formula; symmetry; system; theory; remark; result
La5SiTe4(100) slab; I4/m; 10.0 Å film; DFT-r2SCAN; doubtful; density of states within about 0.2 eV of the Fermi level 0.497 states/eV per atom
AgCu2In2Ni(11-20) slab; P3m1; 6.6 Å film; DFT-HSE06; doubtful; density of states within about 0.2 eV of the Fermi level 0.319 states/eV per atom
Fe4NiPt4; I4/mmm; -; BEEF-vdW; -; "density of states within about 0.2 eV of the Fermi level 1.022 states/eV per atom; spin polarisation near the Fermi level -58.00 %; largest spin moment on one atom 2.839 μB"
Au2CaSn2Sr; P-3m1; -; optB86b-vdW; -; density of states within about 0.2 eV of the Fermi level 0.317 states/eV per atom
Pt4Pd4Zn; I4/mmm; -; DFT-PBEsol; -; "density of states within about 0.2 eV of the Fermi level 1.164 states/eV per atom; shear modulus (Hill average) 71.06 GPa; Young's modulus (Hill average) 193.4 GPa; elastic constant C11 366.8 GPa; elastic constant C12 142.2 GPa; elastic constant C13 195.3 GPa"
Mo3Ta5(010) slab; C2/m; 6.4 Å film; DFT-HSE06; -; density of states within about 0.2 eV of the Fermi level 0.730 states/eV per atom
GaIrZr4(100) slab; I422; 16.5 Å film; WC; -; density of states within about 0.2 eV of the Fermi level 1.066 states/eV per atom
HfZnZr4(110) slab; P4/mmm; 4.4 Å film; DFT-PBEsol; -; density of states within about 0.2 eV of the Fermi level 1.257 states/eV per atom
AlMnNiRu; F-43m; -; DFT-r2SCAN; -; "density of states within about 0.2 eV of the Fermi level 0.395 states/eV per atom; mean Fermi velocity 1.972 10⁵ m/s; spin polarisation near the Fermi level 76.43 %; largest spin moment on one atom 3.484 μB"
MgNiSn2; Cmmm; -; DFT-PBEsol; -; "density of states within about 0.2 eV of the Fermi level 0.333 states/eV per atom; mean Fermi velocity 7.156 10⁵ m/s; shear modulus (Hill average) 37.16 GPa; Young's modulus (Hill average) 94.87 GPa; Poisson's ratio (Hill average) 0.276; longitudinal speed of sound in a polycrystal 4.339 km/s"
BaCaSb; P4/nmm; -; DFT-PBEsol; -; "density of states within about 0.2 eV of the Fermi level 1.603 states/eV per atom; shear modulus (Hill average) 7.37 GPa; Young's modulus (Hill average) 20.44 GPa; elastic constant C11 46.26 GPa; elastic constant C12 20.65 GPa; elastic constant C13 21.03 GPa"
Au3Pd7; C2/m; -; v2-sregTM; -; density of states within about 0.2 eV of the Fermi level 1.230 states/eV per atom
RhSn4(001) slab; I4_1/acd; 17.4 Å film; vdW-DF3-opt2; doubtful; density of states within about 0.2 eV of the Fermi level 0.308 states/eV per atom
LaMg2Pd2(100) slab; I4/mmm; 8.2 Å film; DFT-PBEsol; -; density of states within about 0.2 eV of the Fermi level 0.473 states/eV per atom
LaSc5Zn4(110) slab; P4/mmm; 9.4 Å film; DFT-HSE06; -; density of states within about 0.2 eV of the Fermi level 0.837 states/eV per atom
Sr3RhIn3Sn2; P-62m; (10-10) surface, 13.3 Å film; r2SCAN+SOC; -; density of states within about 0.2 eV of the Fermi level 0.613 states/eV per atom
ZrCu2Ga; Fm-3m; -; r2SCAN+SOC; -; "density of states within about 0.2 eV of the Fermi level 0.279 states/eV per atom; mean Fermi velocity 7.944 10⁵ m/s"
PtZn3(100) slab; Pmmn; 8.7 Å film; optB86b-vdW; -; density of states within about 0.2 eV of the Fermi level 0.328 states/eV per atom
Pd4Ag5; I4/mmm; (001) surface, 6.0 Å film; r2SCAN+D3(BJ); doubtful; density of states within about 0.2 eV of the Fermi level 0.502 states/eV per atom
Cl2CuFRb(100) slab; I4/mcm; 10.9 Å film; r2SCAN+D4; doubtful: the k-mesh, or the interpolation on it, may be too coarse; density of states within about 0.2 eV of the Fermi level 0.226 states/eV per atom
CaPt2Y; Amm2; -; HSE12s; -; "density of states within about 0.2 eV of the Fermi level 0.350 states/eV per atom; mean Fermi velocity 6.383 10⁵ m/s"
Co3Fe2Pt4(001) slab; C2/m; 7.5 Å film; EV93; -; "density of states within about 0.2 eV of the Fermi level 0.905 states/eV per atom; spin polarisation near the Fermi level -58.94 %; largest spin moment on one atom 2.990 μB"
SrRhGa; P4/nmm; (101) surface, 15.0 Å film; DFT-r2SCAN; -; density of states within about 0.2 eV of the Fermi level 0.512 states/eV per atom
Al6Ta(101) slab; I4/mmm; 8.4 Å film; MS-B86bl; -; density of states within about 0.2 eV of the Fermi level 0.570 states/eV per atom